DFT results

| compound | system | theory | remark | lower bound on log10(r_uptake on Ru(0001) / r_uptake on Al2O3) at 150 °C | upper end of the range of log10(rate on Ru(0001) / rate on Al2O3) for uptake at 150 °C |
|---|---|---|---|---|---|
| bare Ru(0001) versus amorphous Al2O3 with 7.2 OH per nm² | initial uptake of bis(ethylcyclopentadienyl)ruthenium after the inhibitor butanal (100 Pa; a layer with a one-molecule gap in each cell wherever it stays), precursor at 10 Pa | transition-state theory on optB88-vdW//r2SCAN+rVV10 (no better than guessing on published processes) | r2SCAN+rVV10 missed its lab check on sticking probabilities; first steps on ideal surfaces, not a film's selectivity; one patch of a glass that a learned potential made; the limits are for a further step that takes 1 s or no time; the slab has a lower form; this approach missed its lab check on selectivity; uptake on Al2O3 is rough; uptake on Ru(0001) may be too high | 0.0 | 14.1 |